DFT results

* MgMo2O7 in P21/c, electrons: r2SCAN+SOC S (600 K, doping 1e+18 cm⁻³) -769 μV/K, S (600 K, doping 1e+19 cm⁻³) -571 μV/K, S (600 K, doping 1e+20 cm⁻³) -372 μV/K, S (600 K, doping 1e+21 cm⁻³) -176 μV/K
* CuPSe4 in No. 15, mobile electrons: HSE06+SOC S (600 K, doping 1e+18 cm⁻³) -700 μV/K, S (600 K, doping 1e+19 cm⁻³) -502 μV/K, S (600 K, doping 1e+20 cm⁻³) -306 μV/K, S (600 K, doping 1e+21 cm⁻³) -122 μV/K
* anti-Ruddlesden-Popper Ca4OSb2, hole transport: HSE06+SOC S (600 K, doping 1e+18 cm⁻³) 519 μV/K, S (600 K, doping 1e+19 cm⁻³) 323 μV/K, S (600 K, doping 1e+20 cm⁻³) 146 μV/K, S (600 K, doping 1e+21 cm⁻³) 43 μV/K
* B6As in R-3m, holes: r2SCAN+SOC S (600 K, doping 1e+18 cm⁻³) 751 μV/K, S (600 K, doping 1e+19 cm⁻³) 553 μV/K, S (600 K, doping 1e+20 cm⁻³) 359 μV/K, S (600 K, doping 1e+21 cm⁻³) 186 μV/K
* SrMoO4 (strontium molybdate(VI)) in No. 63, hole transport: r2SCAN+SOC S (600 K, doping 1e+18 cm⁻³) 822 μV/K, S (600 K, doping 1e+19 cm⁻³) 624 μV/K, S (600 K, doping 1e+20 cm⁻³) 426 μV/K, S (600 K, doping 1e+21 cm⁻³) 236 μV/K
* Ca3WO6 (tricalcium tungstate) in No. 148, hole transport: HSE06+SOC (remark: The holes are so heavy that they may hop rather than move in bands, which the calculation assumes) S (600 K, doping 1e+18 cm⁻³) 826 μV/K, S (600 K, doping 1e+19 cm⁻³) 627 μV/K, S (600 K, doping 1e+20 cm⁻³) 429 μV/K, S (600 K, doping 1e+21 cm⁻³) 231 μV/K
* CaO6PtSr3 in No. 167, mobile electrons: HSE06+SOC S (600 K, doping 1e+18 cm⁻³) -826 μV/K, S (600 K, doping 1e+19 cm⁻³) -627 μV/K, S (600 K, doping 1e+20 cm⁻³) -429 μV/K, S (600 K, doping 1e+21 cm⁻³) -230 μV/K
* BiGaO2S in P4mm, holes: HSE06+SOC S (600 K, doping 1e+18 cm⁻³) 733 μV/K, S (600 K, doping 1e+19 cm⁻³) 536 μV/K, S (600 K, doping 1e+20 cm⁻³) 346 μV/K, S (600 K, doping 1e+21 cm⁻³) 188 μV/K
* O9Pb3Ti2Zr in No. 25, mobile electrons: r2SCAN+SOC S (600 K, doping 1e+18 cm⁻³) -690 μV/K, S (600 K, doping 1e+19 cm⁻³) -492 μV/K, S (600 K, doping 1e+20 cm⁻³) -293 μV/K, S (600 K, doping 1e+21 cm⁻³) -98 μV/K
* InO8RbW2 in No. 164, hole transport: HSE06+SOC S (600 K, doping 1e+18 cm⁻³) 818 μV/K, S (600 K, doping 1e+19 cm⁻³) 620 μV/K, S (600 K, doping 1e+20 cm⁻³) 422 μV/K, S (600 K, doping 1e+21 cm⁻³) 223 μV/K
* AlB2GaO6 in No. 148, hole transport: r2SCAN+SOC S (600 K, doping 1e+18 cm⁻³) 813 μV/K, S (600 K, doping 1e+19 cm⁻³) 615 μV/K, S (600 K, doping 1e+20 cm⁻³) 418 μV/K, S (600 K, doping 1e+21 cm⁻³) 231 μV/K
* As2O8SrZr in No. 12, mobile electrons: r2SCAN+SOC S (600 K, doping 1e+18 cm⁻³) -631 μV/K, S (600 K, doping 1e+19 cm⁻³) -432 μV/K, S (600 K, doping 1e+20 cm⁻³) -236 μV/K, S (600 K, doping 1e+21 cm⁻³) -62 μV/K
* Hg2SO4 in P2/c, holes: r2SCAN+SOC S (600 K, doping 1e+18 cm⁻³) 527 μV/K, S (600 K, doping 1e+19 cm⁻³) 331 μV/K, S (600 K, doping 1e+20 cm⁻³) 152 μV/K, S (600 K, doping 1e+21 cm⁻³) 46 μV/K
* O7SnSrTa2 in No. 119, hole transport: r2SCAN+SOC (remark: The undoped crystal's own electrons and holes change the coefficient by 10 μV/K or more up to 10¹⁸ per cm³ at 600 K and up to 10¹⁹ at 900 K, and the second set's often at heavier doping and lower temperature too. Those values, of which some even have their sign reversed, hang on the gap, and on giving electrons and holes the same relaxation time. r2SCAN usually makes a gap too narrow. HSE06 gives these bands a gap of 1.33 eV) S (600 K, doping 1e+18 cm⁻³) 578 μV/K, S (600 K, doping 1e+19 cm⁻³) 407 μV/K, S (600 K, doping 1e+20 cm⁻³) 209 μV/K, S (600 K, doping 1e+21 cm⁻³) 44 μV/K
* Be2CaP2 in No. 164, mobile electrons: HSE06+SOC S (600 K, doping 1e+18 cm⁻³) -677 μV/K, S (600 K, doping 1e+19 cm⁻³) -479 μV/K, S (600 K, doping 1e+20 cm⁻³) -282 μV/K, S (600 K, doping 1e+21 cm⁻³) -98 μV/K
* F5Ge2O in No. 12, hole transport: HSE06+SOC S (600 K, doping 1e+18 cm⁻³) 767 μV/K, S (600 K, doping 1e+19 cm⁻³) 568 μV/K, S (600 K, doping 1e+20 cm⁻³) 370 μV/K, S (600 K, doping 1e+21 cm⁻³) 169 μV/K